First-principles data

Within r2SCAN, the (11-1) surface plane of Cu2HgSiSeS3 (Cm, #8) is found to have an E_surf of 0.43 J/m².
Within r2SCAN, the (130) surface of TiGeSi (C2/c) is found to have an E_surf of 1.52 J/m².
Within r2SCAN, the (221) surface plane of Ti2NbAl (Cmcm, #63) is found to have an E_surf of 2.13 J/m².
The (102) surface plane of chalcopyrite CdSnAs2 (I-42d, #122) was studied in r2SCAN, where its E_surf equals 0.59 J/m².
Within r²SCAN+rVV10, the (102) surface plane of Cd5OS4 (P2_1, #4) is found to have an E_surf of 0.59 J/m².
The (114) surface of chalcopyrite ZnGeSb2 (I-42d) was studied in r2SCAN, where its E_surf equals 0.59 J/m².
The (101) surface plane of AgPtO2 (P2/m, #10) was studied in r2SCAN, where its E_surf equals 1.16 J/m².
The (010) surface plane of ScTi2N3 (Immm, #71) was studied in r2SCAN, where its E_surf equals 1.44 J/m².
Within r2SCAN, the (103) surface plane of Li2MgGeTe4 (I-4, #82) is found to have an E_surf of 0.39 J/m².
The (011) surface plane of Zr3Mn2Ga6 (Pmmn, #59) was studied in r2SCAN, where its E_surf equals 1.53 J/m².
Within PBEsol, the (11-1) surface plane of Ni3Sn4 (C2/m, #12) (without spin polarization) is found to have an E_surf of 1.17 J/m².
The (100) surface plane of ordered Hf0.5Ti2.5N2 (C2/m, #12) was studied in r2SCAN, where its E_surf equals 1.71 J/m².
The (105) surface of SrIn2I8 (I422) was studied in r²SCAN+rVV10, where its E_surf equals 0.09 J/m².
The (011) surface plane of (HI)(I2) (P-1, #2) was studied in r²SCAN+rVV10, where its E_surf equals 0.17 J/m².
Within r2SCAN, the (331) surface plane of Ta2NbRe (Fm-3m, #225) is found to have an E_surf of 3.04 J/m².
The (001) surface plane of Ca2NiSi (Amm2, #38) was studied in r2SCAN, where its E_surf equals 0.58 J/m².
Within r2SCAN, the (112) surface plane of Ir3Si (I4/mcm, #140) is found to have an E_surf of 2.72 J/m².
The (210) surface of Fe3NiN (Pm-3m) was studied in r2SCAN, where its E_surf equals 1.86 J/m².
The (101) surface plane of Y2Ir2Ge (C2/c, #15) was studied in r2SCAN, where its E_surf equals 1.33 J/m².
The (210) surface plane of hydrophilite (CaCl2) was studied in r2SCAN, where its E_surf equals 0.31 J/m².
The (100) surface plane of Nb3Zn3N (Fd-3m, #227) was studied in r2SCAN, where its E_surf equals 2.46 J/m².
Within r2SCAN, the (0001) surface plane of TiVGeC (P-3m1, #164) is found to have an E_surf of 2.56 J/m².
Within r2SCAN, the (100) surface of Pt8In (I4/mmm) is found to have an E_surf of 1.83 J/m².
The (121) surface of BeCdSn2P4 (I-4) was studied in r²SCAN+rVV10, where its E_surf equals 0.92 J/m².
The (11-23) surface plane of MnFeAl (P6_3/mmc, #194) was studied in r2SCAN (remark: perhaps lowered by a distortion), where its E_surf equals 1.94 J/m².
The (111) surface plane of CoZnGa (Pmmm, #47) was studied in r2SCAN, where its E_surf equals 1.55 J/m².
Within r2SCAN, the (110) surface of Ba6ZrS8 (Fm-3m) is found to have an E_surf of 0.70 J/m².
Within r2SCAN, the (101) surface plane of ZrNiZn4 (Pmma, #51) (without spin polarization) is found to have an E_surf of 1.58 J/m².
Within r²SCAN+U, the (101) surface plane of Ruddlesden-Popper Sr3Fe2O6 is found to have an E_surf of 0.91 J/m².
Within r2SCAN, the (110) surface plane of Ca2Si5N8 (Cc, #9) (remark: may be polar) is found to have an E_surf of 2.24 J/m².
Within PBEsol, the (10-12) surface plane of PbSc3N2 (P6_3/mmc, #194) is found to have an E_surf of 1.51 J/m².
Within r2SCAN, the (100) surface plane of Ti6IrGa (Pm-3, #200) is found to have an E_surf of 2.03 J/m².